YZrAs (0 0 1) (P4/nmm, #129) by DFT-r2SCAN => electron work function 2.69 eV
LaTa3O9 (Pnma) by DFT-r2SCAN => formation energy from the elements -3.31 eV atom⁻¹